DFT results

Task: estimate the PBEsol + Boltzmann transport result for Ru<sub>2</sub>Al<sub>3</sub>(110), Os<sub>2</sub>Al<sub>3</sub> structure type, smooth bare surface (A = 155 Å² per surface cell) (remark: the same calculation in r2SCAN missed its lab check on pure metals).
Answer: non-specularity 1 − p of electron scattering (0 if specular) 0.392, (ρ<sub>film</sub> − ρ<sub>0</sub>)·t/2 for a thick film with two identical surfaces, averaged over current directions 19.43 μΩ cm nm, (ρ − ρ<sub>bulk</sub>)·d per surface of a thick film, current parallel to [1-10] 15.33 μΩ cm nm, (ρ − ρ<sub>bulk</sub>)·d per surface of a thick film, current parallel to [001] 23.55 μΩ cm nm, complement of the specularity parameter, 1 - p, before structural relaxation (0 for specular scattering) 0.405 and fully diffuse value of one surface's contribution to (ρ − ρ<sub>0</sub>)d in a thick film 49.52 μΩ cm nm

Task: estimate the r2SCAN + Boltzmann transport result for Al-terminated θ-CuAl2(001) under a thin melt-quenched SiO2 layer (40 atoms/nm² layer, averaged over 2 samples, 144 Å² surface cell) (remark: this method missed its lab check on pure metals; a learned potential made the layer).
Answer: non-specularity 1 − p of electron scattering (0 if specular) 0.781 and excess resistivity × film thickness per surface, thick-film limit 15.53 μΩ cm nm

Task: estimate the PBEsol + Boltzmann transport result for fcc Ir(111) with one adsorbed N atom per cell (102 Å² surface cell) (remark: the same calculation in r2SCAN missed its lab check).
Answer: non-specularity 1 − p of electron scattering (0 if specular) 0.715, excess resistivity × film thickness per surface, thick-film limit 4.20 μΩ cm nm, per-defect diffuse scattering cross section 18.4 Å² and Δ(ρt) relative to the clean surface, per defect per nm² 1.08 μΩ cm nm

Task: estimate the PBEsol + Boltzmann transport result for Pnma Ru2Si(010) with a flat, clean surface (primitive surface cell) (remark: the same calculation in r2SCAN missed its lab check on pure metals).
Answer: non-specularity 1 − p of electron scattering (0 if specular) 0.502, (ρ<sub>film</sub> − ρ<sub>0</sub>)·t/2 for a thick film with two identical surfaces, averaged over current directions 18.09 μΩ cm nm, (ρ − ρ<sub>bulk</sub>)·d per surface of a thick film, current parallel to [100] 14.32 μΩ cm nm, (ρ − ρ<sub>bulk</sub>)·d per surface of a thick film, current parallel to [001] 21.85 μΩ cm nm, complement of the specularity parameter, 1 - p, before structural relaxation (0 for specular scattering) 0.512 and fully diffuse value of one surface's contribution to (ρ − ρ<sub>0</sub>)d in a thick film 36.05 μΩ cm nm

Q: What does PBEsol + Boltzmann transport give for Si-terminated fluorite NiSi2(111) roughened by 0.25 monolayer of its own atoms on random lattice sites (sample mean, N = 2, first interlayer spacing as cut 0.78 Å to the next (Ni) layer, 151 Å² per surface cell) (remark: the same calculation in r2SCAN missed its lab check on pure metals)?
A: The non-specularity 1 − p of electron scattering (0 if specular) is 0.701 and the excess resistivity × film thickness per surface, thick-film limit is 19.84 μΩ cm nm.

Task: estimate the r2SCAN + Boltzmann transport result for PdSi(010), MnP structure type, smooth bare surface (A = 137 Å² per surface cell) (remark: this method missed its lab check on pure metals).
Answer: non-specularity 1 − p of electron scattering (0 if specular) 0.448, (ρ<sub>film</sub> − ρ<sub>0</sub>)·t/2 for a thick film with two identical surfaces, averaged over current directions 10.31 μΩ cm nm, (ρ − ρ<sub>bulk</sub>)·d per surface of a thick film, current parallel to [100] 8.03 μΩ cm nm, (ρ − ρ<sub>bulk</sub>)·d per surface of a thick film, current parallel to [001] 12.58 μΩ cm nm, complement of the specularity parameter, 1 - p, before structural relaxation (0 for specular scattering) 0.441 and fully diffuse value of one surface's contribution to (ρ − ρ<sub>0</sub>)d in a thick film 22.99 μΩ cm nm

Task: estimate the PBEsol + Boltzmann transport result for H/bcc-Mo(211) (8.2 atoms nm⁻², randomly deposited, then annealed) (sample-averaged (N = 2), 146 Å² surface area per cell) (remark: the same calculation in r2SCAN missed its lab check).
Answer: non-specularity 1 − p of electron scattering (0 if specular) 0.641, (ρ<sub>film</sub> − ρ<sub>0</sub>)·t/2 for a thick film with two identical surfaces, averaged over current directions 7.15 μΩ cm nm, (ρ − ρ<sub>bulk</sub>)·d per surface of a thick film, current parallel to [1-1-1] 5.98 μΩ cm nm and (ρ − ρ<sub>bulk</sub>)·d per surface of a thick film, current parallel to [01-1] 8.31 μΩ cm nm

Task: estimate the LAK + Boltzmann transport result for O/Ru(0001) (hcp Ru) at 7.9 O atoms/nm² after random deposition and annealing (sample-averaged (N = 2), 101 Å² surface area per cell) (remark: the same calculation in r2SCAN missed its lab check).
Answer: non-specularity 1 − p of electron scattering (0 if specular) 0.779 and excess resistivity × film thickness per surface, thick-film limit 5.59 μΩ cm nm

Task: estimate the LAK + Boltzmann transport result for Al-terminated fluorite AuAl2(111) with a flat, clean surface (termination with the outermost layer 0.87 Å above the (Au) layer beneath it, primitive surface unit cell) (remark: the same calculation in r2SCAN missed its lab check on pure metals).
Answer: non-specularity 1 − p of electron scattering (0 if specular) 0.556, excess resistivity × film thickness per surface, thick-film limit 11.28 μΩ cm nm, complement of the specularity parameter, 1 - p, before structural relaxation (0 for specular scattering) 0.582 and fully diffuse value of one surface's contribution to (ρ − ρ<sub>0</sub>)d in a thick film 20.30 μΩ cm nm

Task: estimate the LAK + Boltzmann transport result for Al-terminated NiAl(111) surface, CsCl structure type, atomically flat and clean ((1×1) surface cell) (remark: the same calculation in r2SCAN missed its lab check on pure metals).
Answer: non-specularity 1 − p of electron scattering (0 if specular) 0.794, excess resistivity × film thickness per surface, thick-film limit 12.59 μΩ cm nm, complement of the specularity parameter, 1 - p, before structural relaxation (0 for specular scattering) 0.796 and fully diffuse value of one surface's contribution to (ρ − ρ<sub>0</sub>)d in a thick film 15.86 μΩ cm nm

Task: estimate the PBEsol with spin–orbit coupling + Boltzmann transport result for P-3m1 Pt2Al3(01-12) under a thin melt-quenched TiN layer (44 atoms/nm² layer, averaged over 2 samples, 151 Å² surface cell) (remark: the same calculation in r2SCAN missed its lab check on pure metals; a learned potential made the layer; so thin a layer can crystallize, which makes the result depend on the cell).
Answer: non-specularity 1 − p of electron scattering (0 if specular) 0.848, (ρ<sub>film</sub> − ρ<sub>0</sub>)·t/2 for a thick film with two identical surfaces, averaged over current directions 25.31 μΩ cm nm, (ρ − ρ<sub>bulk</sub>)·d per surface of a thick film, current parallel to [2-1-10] 19.52 μΩ cm nm and (ρ − ρ<sub>bulk</sub>)·d per surface of a thick film, current parallel to [01-1-1] 31.12 μΩ cm nm

Task: estimate the LAK + Boltzmann transport result for fcc Cu(100) dosed at random with H to 7.8 atoms/nm² and then annealed (sample-averaged (N = 2), 102 Å² surface area per cell) (remark: the same calculation in r2SCAN missed its lab check; the samples are probably one ordered structure).
Answer: non-specularity 1 − p of electron scattering (0 if specular) 0.749 and excess resistivity × film thickness per surface, thick-film limit 8.54 μΩ cm nm

Q: What does PBEsol + Boltzmann transport give for fcc Rh(111) with one adsorbed O atom per cell (100 Å² surface cell) (remark: the same calculation in r2SCAN missed its lab check)?
A: The non-specularity 1 − p of electron scattering (0 if specular) is 0.774, the excess resistivity × film thickness per surface, thick-film limit is 4.04 μΩ cm nm, the per-defect diffuse scattering cross section is 15.2 Å² and the Δ(ρt) relative to the clean surface, per defect per nm² is 0.79 μΩ cm nm.

Task: estimate the PBEsol + Boltzmann transport result for a single hydrogen atom per cell adsorbed on the (110) face of fluorite-phase PtAl<sub>2</sub> (A = 148 Å² per surface cell) (remark: the same calculation in r2SCAN missed its lab check on pure metals).
Answer: non-specularity 1 − p of electron scattering (0 if specular) 0.482, (ρ<sub>film</sub> − ρ<sub>0</sub>)·t/2 for a thick film with two identical surfaces, averaged over current directions 6.99 μΩ cm nm, (ρ − ρ<sub>bulk</sub>)·d per surface of a thick film, current parallel to [1-10] 6.07 μΩ cm nm, (ρ − ρ<sub>bulk</sub>)·d per surface of a thick film, current parallel to [001] 7.91 μΩ cm nm, per-defect diffuse scattering cross section 18.3 Å² and Δ(ρt) relative to the clean surface, per defect per nm² 2.66 μΩ cm nm

Q: What does r2SCAN + Boltzmann transport give for I4/mmm Pt2Si(112) with one adsorbed C atom per cell (A = 137 Å² per surface cell) (remark: this method missed its lab check on pure metals)?
A: The non-specularity 1 − p of electron scattering (0 if specular) is 0.838, the (ρ<sub>film</sub> − ρ<sub>0</sub>)·t/2 for a thick film with two identical surfaces, averaged over current directions is 25.12 μΩ cm nm, the (ρ − ρ<sub>bulk</sub>)·d per surface of a thick film, current parallel to [11-1] is 20.45 μΩ cm nm, the (ρ − ρ<sub>bulk</sub>)·d per surface of a thick film, current parallel to [1-10] is 29.79 μΩ cm nm, the per-defect diffuse scattering cross section is 6.7 Å² and the Δ(ρt) relative to the clean surface, per defect per nm² is 2.01 μΩ cm nm.

Q: What does LAK + Boltzmann transport give for a rough surface formed by placing 0.25 ML of NiSi atoms on randomly chosen lattice sites atop MnP-structure NiSi(010) (sample-averaged (N = 2), 114 Å² surface area per cell) (remark: the same calculation in r2SCAN missed its lab check on pure metals)?
A: The non-specularity 1 − p of electron scattering (0 if specular) is 0.882, the (ρ<sub>film</sub> − ρ<sub>0</sub>)·t/2 for a thick film with two identical surfaces, averaged over current directions is 19.19 μΩ cm nm, the (ρ − ρ<sub>bulk</sub>)·d per surface of a thick film, current parallel to [100] is 14.64 μΩ cm nm and the (ρ − ρ<sub>bulk</sub>)·d per surface of a thick film, current parallel to [001] is 23.74 μΩ cm nm.

Task: estimate the r2SCAN + Boltzmann transport result for Si-terminated C40 NbSi<sub>2</sub>(10-11) with a flat, clean surface (termination with the outermost layer 0.67 Å above the (Si) layer beneath it, primitive surface unit cell) (remark: this method missed its lab check on pure metals).
Answer: non-specularity 1 − p of electron scattering (0 if specular) 0.553, (ρ<sub>film</sub> − ρ<sub>0</sub>)·t/2 for a thick film with two identical surfaces, averaged over current directions 22.45 μΩ cm nm, (ρ − ρ<sub>bulk</sub>)·d per surface of a thick film, current parallel to [1-210] 16.26 μΩ cm nm, (ρ − ρ<sub>bulk</sub>)·d per surface of a thick film, current parallel to [10-1-2] 28.81 μΩ cm nm, complement of the specularity parameter, 1 - p, before structural relaxation (0 for specular scattering) 0.507 and fully diffuse value of one surface's contribution to (ρ − ρ<sub>0</sub>)d in a thick film 40.60 μΩ cm nm

Q: What does LAK + Boltzmann transport give for L12 Zr3Al(111) with a flat, clean surface ((1×1) surface cell) (remark: the same calculation in r2SCAN missed its lab check on pure metals; a lower electronic state was found but not used)?
A: The non-specularity 1 − p of electron scattering (0 if specular) is 0.842, the excess resistivity × film thickness per surface, thick-film limit is 20.82 μΩ cm nm, the complement of the specularity parameter, 1 - p, before structural relaxation (0 for specular scattering) is 0.867 and the fully diffuse value of one surface's contribution to (ρ − ρ<sub>0</sub>)d in a thick film is 24.73 μΩ cm nm.

Task: estimate the r2SCAN + Boltzmann transport result for bcc W(110) with one adsorbed Cl atom per cell (114 Å² surface cell) (remark: this method missed its lab check).
Answer: non-specularity 1 − p of electron scattering (0 if specular) 0.181, (ρ<sub>film</sub> − ρ<sub>0</sub>)·t/2 for a thick film with two identical surfaces, averaged over current directions 2.63 μΩ cm nm, (ρ − ρ<sub>bulk</sub>)·d per surface of a thick film, current parallel to [001] 2.79 μΩ cm nm, (ρ − ρ<sub>bulk</sub>)·d per surface of a thick film, current parallel to [1-10] 2.47 μΩ cm nm, per-defect diffuse scattering cross section 16.0 Å² and Δ(ρt) relative to the clean surface, per defect per nm² 2.32 μΩ cm nm

Q: What does r2SCAN + Boltzmann transport give for Al-terminated θ-CuAl2(001) roughened by 0.5 monolayer of its own atoms on random lattice sites (sample-averaged (N = 2), 144 Å² surface area per cell) (remark: this method missed its lab check on pure metals)?
A: The non-specularity 1 − p of electron scattering (0 if specular) is 0.735 and the excess resistivity × film thickness per surface, thick-film limit is 14.62 μΩ cm nm.

Q: What does PBEsol with spin–orbit coupling + Boltzmann transport give for a rough surface formed by placing 0.5 ML of OsAl atoms on randomly chosen lattice sites atop CsCl-structure OsAl(110) (sample-averaged (N = 2), 102 Å² surface area per cell) (remark: the same calculation in r2SCAN missed its lab check on pure metals; the bare face reconstructs in this cell)?
A: The non-specularity 1 − p of electron scattering (0 if specular) is 0.728, the (ρ<sub>film</sub> − ρ<sub>0</sub>)·t/2 for a thick film with two identical surfaces, averaged over current directions is 8.46 μΩ cm nm, the (ρ − ρ<sub>bulk</sub>)·d per surface of a thick film, current parallel to [001] is 6.89 μΩ cm nm and the (ρ − ρ<sub>bulk</sub>)·d per surface of a thick film, current parallel to [1-10] is 10.03 μΩ cm nm.

Q: What does PBEsol + Boltzmann transport give for a rough surface formed by placing 0.5 ML of RuSi atoms on randomly chosen lattice sites atop CsCl-structure RuSi(110) (sample-averaged (N = 2), 96 Å² surface area per cell) (remark: the same calculation in r2SCAN missed its lab check on pure metals; a wider cell would probably scatter more)?
A: The non-specularity 1 − p of electron scattering (0 if specular) is 0.578, the (ρ<sub>film</sub> − ρ<sub>0</sub>)·t/2 for a thick film with two identical surfaces, averaged over current directions is 17.94 μΩ cm nm, the (ρ − ρ<sub>bulk</sub>)·d per surface of a thick film, current parallel to [001] is 16.11 μΩ cm nm and the (ρ − ρ<sub>bulk</sub>)·d per surface of a thick film, current parallel to [1-10] is 19.77 μΩ cm nm.

Task: estimate the LAK + Boltzmann transport result for C11b MoSi2(110) with a flat, clean surface ((1×1) surface cell) (remark: the same calculation in r2SCAN missed its lab check on pure metals).
Answer: non-specularity 1 − p of electron scattering (0 if specular) 0.000, (ρ<sub>film</sub> − ρ<sub>0</sub>)·t/2 for a thick film with two identical surfaces, averaged over current directions 0.00 μΩ cm nm, (ρ − ρ<sub>bulk</sub>)·d per surface of a thick film, current parallel to [1-10] 0.00 μΩ cm nm, (ρ − ρ<sub>bulk</sub>)·d per surface of a thick film, current parallel to [001] 0.00 μΩ cm nm, complement of the specularity parameter, 1 - p, before structural relaxation (0 for specular scattering) 0.000 and fully diffuse value of one surface's contribution to (ρ − ρ<sub>0</sub>)d in a thick film 105.72 μΩ cm nm

Task: estimate the r2SCAN + Boltzmann transport result for MnP-type PtSi(010) with 15.0 O atoms/nm², randomly deposited and annealed (sample-averaged (N = 2), 134 Å² surface area per cell) (remark: this method missed its lab check on pure metals).
Answer: non-specularity 1 − p of electron scattering (0 if specular) 0.769, (ρ<sub>film</sub> − ρ<sub>0</sub>)·t/2 for a thick film with two identical surfaces, averaged over current directions 22.40 μΩ cm nm, (ρ − ρ<sub>bulk</sub>)·d per surface of a thick film, current parallel to [100] 20.81 μΩ cm nm and (ρ − ρ<sub>bulk</sub>)·d per surface of a thick film, current parallel to [001] 24.00 μΩ cm nm

Q: What does LAK + Boltzmann transport give for fcc Al(111) roughened by a two-layer-high mound of about one monolayer of its own atoms (A = 111 Å² per surface cell) (remark: the same calculation in r2SCAN missed its lab check)?
A: The non-specularity 1 − p of electron scattering (0 if specular) is 1.004 and the excess resistivity × film thickness per surface, thick-film limit is 9.71 μΩ cm nm.

Task: estimate the PBEsol + Boltzmann transport result for C/Al<sub>3</sub>Lu(111) (L1_2, 1 adatom/cell) (A = 120 Å² per surface cell) (remark: the same calculation in r2SCAN missed its lab check on pure metals).
Answer: non-specularity 1 − p of electron scattering (0 if specular) 0.574, excess resistivity × film thickness per surface, thick-film limit 12.17 μΩ cm nm, per-defect diffuse scattering cross section -5.8 Å² and Δ(ρt) relative to the clean surface, per defect per nm² -1.23 μΩ cm nm

Task: estimate the r2SCAN + Boltzmann transport result for MnP-type RhSi(010) + 1 adsorbed Cl atom per cell (A = 142 Å² per surface cell) (remark: this method missed its lab check on pure metals).
Answer: non-specularity 1 − p of electron scattering (0 if specular) 0.730, (ρ<sub>film</sub> − ρ<sub>0</sub>)·t/2 for a thick film with two identical surfaces, averaged over current directions 145.48 μΩ cm nm, (ρ − ρ<sub>bulk</sub>)·d per surface of a thick film, current parallel to [100] 241.48 μΩ cm nm, (ρ − ρ<sub>bulk</sub>)·d per surface of a thick film, current parallel to [001] 49.47 μΩ cm nm, per-defect diffuse scattering cross section -0.1 Å² and Δ(ρt) relative to the clean surface, per defect per nm² -0.14 μΩ cm nm

Q: What does LAK + Boltzmann transport give for Si-terminated fluorite CoSi2(111) under a thin melt-quenched Ta layer (overlayer of 26 atoms/nm², averaged over 2 samples, substrate cut with its top layer 0.77 Å above the next (Co) layer, surface cell area 147 Å²) (remark: the same calculation in r2SCAN missed its lab check on pure metals; a learned potential made the layer; so thin a layer can crystallize, which makes the result depend on the cell)?
A: The non-specularity 1 − p of electron scattering (0 if specular) is 0.715 and the excess resistivity × film thickness per surface, thick-film limit is 13.62 μΩ cm nm.

Task: estimate the PBEsol + Boltzmann transport result for Si-terminated fluorite CoSi2(111) with one adsorbed F atom per cell (cut with its top layer 0.77 Å above the next (Co) layer, 147 Å² surface cell) (remark: the same calculation in r2SCAN missed its lab check on pure metals).
Answer: non-specularity 1 − p of electron scattering (0 if specular) 0.436, excess resistivity × film thickness per surface, thick-film limit 8.10 μΩ cm nm, per-defect diffuse scattering cross section 14.9 Å² and Δ(ρt) relative to the clean surface, per defect per nm² 2.76 μΩ cm nm

Task: estimate the PBEsol + Boltzmann transport result for fcc Ir(111) surface covered by a thin Si<sub>3</sub>N<sub>4</sub> layer quenched from the melt (48 atoms/nm² layer, averaged over 2 samples, 102 Å² surface cell) (remark: the same calculation in r2SCAN missed its lab check; a learned potential made the layer).
Answer: non-specularity 1 − p of electron scattering (0 if specular) 0.813 and excess resistivity × film thickness per surface, thick-film limit 4.78 μΩ cm nm

Q: What does LAK + Boltzmann transport give for ideal flat Si-terminated CaSi<sub>2</sub>(10-11) surface of the R-3m phase, free of adsorbates (termination with the outermost layer 1.02 Å above the (Si) layer beneath it, primitive surface unit cell) (remark: the same calculation in r2SCAN missed its lab check on pure metals)?
A: The non-specularity 1 − p of electron scattering (0 if specular) is 0.329, the (ρ<sub>film</sub> − ρ<sub>0</sub>)·t/2 for a thick film with two identical surfaces, averaged over current directions is 37.81 μΩ cm nm, the (ρ − ρ<sub>bulk</sub>)·d per surface of a thick film, current parallel to [1-210] is 46.37 μΩ cm nm, the (ρ − ρ<sub>bulk</sub>)·d per surface of a thick film, current parallel to [10-1-2] is 29.34 μΩ cm nm, the complement of the specularity parameter, 1 - p, before structural relaxation (0 for specular scattering) is 0.253 and the fully diffuse value of one surface's contribution to (ρ − ρ<sub>0</sub>)d in a thick film is 114.85 μΩ cm nm.

Task: estimate the r2SCAN + Boltzmann transport result for CsCl-type RuAl(110) with 4.0 O atoms/nm², randomly deposited and annealed (sample-averaged (N = 2), 101 Å² surface area per cell) (remark: this method missed its lab check on pure metals).
Answer: non-specularity 1 − p of electron scattering (0 if specular) 0.746, (ρ<sub>film</sub> − ρ<sub>0</sub>)·t/2 for a thick film with two identical surfaces, averaged over current directions 8.14 μΩ cm nm, (ρ − ρ<sub>bulk</sub>)·d per surface of a thick film, current parallel to [001] 4.06 μΩ cm nm and (ρ − ρ<sub>bulk</sub>)·d per surface of a thick film, current parallel to [1-10] 12.22 μΩ cm nm